RbCaLu(CN2)F4 (space group Pnma) was studied in r2SCAN, where its calculated bandgap equals 4.8 eV. Within PBEsol, Sc3N2S (space group P-3m1) is found to have an electron-phonon resistivity at 300 K along the direction of highest conductivity of 10.60 μΩ·cm, a maximum-to-minimum directional resistivity ratio of 5.62, a Ziman resistivity ρe-ph at T = 77 K of 0.56 μΩ·cm, a phonon-limited (1/ρ)(dρ/dT) at T = 300 K of 0.485 % per K, a Drude relaxation time at 300 K of 22.1 fs and a Drude plasma frequency ωp from PBEsol of 3.90 eV.